First-principles data

When a knocked-on tellurium atom in Sb2Te3 (antimony telluride) (tetradymite structure, 6 bonded Sb neighbours, 140-atom simulation cell, 0 K, lattice from r2SCAN+rVV10, PKA velocity along [0.66 -1 0.34 -0.02], misaligned 48° from the nearest bond direction, straight-line closest approach 0.9 Å to the Te atom 4.2 Å downstream, single MD trajectory after a 15.7 eV recoil) is calculated with r2SCAN molecular dynamics, the residual Sb vacancy count is 0.00, the residual Te vacancy count is 1, the final count of defect atoms (interstitials + shifted atoms + antisites) is 4, the number of same-species replacements is 0.00 and the final PKA displacement is 3.7 Å.